Calculated properties

Compound & Symmetry & Case & Functional & Remark & Result & expt. \\
\hline
Au$_{2}$ZnHfS$_{4}$ & I-42m & - & BLYP & doubtful & direction-averaged hole mass m$_{h}$ (harmonic mean) 3.871 m_e & - \\
TiCl4 & P2/c & - & r²SCAN & doubtful & direction-averaged hole mass m$_{h}$ (harmonic mean) 1.454 m_e & - \\
YScIn2N4 & Cm & +1.5% shear strain between [001] and [010] & optB88-vdW & doubtful & direction-averaged hole mass m$_{h}$ (harmonic mean) 0.585 m_e & - \\
InP & - & uniaxial strain ε = -1% along [111] & RPBE & - & direction-averaged hole mass m$_{h}$ (harmonic mean) 0.104 m_e; strain energy E$_{s}$ 0.957 meV atom⁻¹; stress along the uniaxial loading direction (positive for tension) -0.987 GPa & unstrained InP (F-43m): hole mass 0.56 m_e (300 K) \\